[GGA-PBEsol] NbNi2Al8 in Immm, +1.5% biaxial strain in the (100) plane: volume = 15 Å³/atom
[rigid-ion Morse (force field)] Ti3Ca4O10 in I4/mmm, #139: bulk modulus = 160 GPa